Computed values

At the G0W0@ωB97X-D3(BJ)//ωB97X-D3(BJ) level, gaseous ZnEt(OMe) (name: ethyl(methoxo)zinc) (remark: not checked against measurements) shows a binding energy of occupied level 14 (counted from the highest, with levels of like energy grouped) of 21.6 eV, a binding energy of occupied level 15 (counted from the highest, with levels of like energy grouped) of 24.0 eV and a binding energy of occupied level 16 (counted from the highest, with levels of like energy grouped) of 29.5 eV.
According to G0W0@ωB97X-D3(BJ)//ωB97X-D3(BJ), gaseous SbCl2(OEt) (name: dichloro(ethoxo)antimony) (remark: not checked against measurements) has a binding energy of occupied level 14 (counted from the highest, with levels of like energy grouped) of 18.5 eV, a binding energy of occupied level 15 (counted from the highest, with levels of like energy grouped) of 20.6 eV, a binding energy of occupied level 16 (counted from the highest, with levels of like energy grouped) of 24.3 eV, a binding energy of occupied level 17 (counted from the highest, with levels of like energy grouped) of 24.7 eV, a binding energy of occupied level 18 (counted from the highest, with levels of like energy grouped) of 25.4 eV and a binding energy of occupied level 19 (counted from the highest, with levels of like energy grouped) of 30.9 eV.